La2Cu3Ge (space group Fmmm), v_Cu× center (site 2 of 2), cell size N_atoms = 36 / rev-vdW-DF2 / DOS within ~0.4 eV of EF 0.711 states/eV per atom
Ca2Au4AgAl3 (space group C222), In_Au center (site 2 of 3), substitution level 1/12 / DFT (r2SCAN) / DOS within ~0.4 eV of EF 0.393 states/eV per atom